According to r²SCAN+rVV10, a Si atom (in C2H6ClSi; bonded to 2 C and Cl, and to Ti of the surface) of reacted SiMe2Cl2 (split into C2H6ClSi (on Ti) and Cl (on Ti)) on clean TiN(100) surface (θ = 0.86 nm⁻²) (remark: other products may be lower) has a bond length Si-C of 1.88 Å, a bond length Si-Cl of 2.26 Å, a bond length Si-Ti (to the surface) of 2.62 Å and a height above the adsorbate-free surface's top heavy atom of 2.5 Å.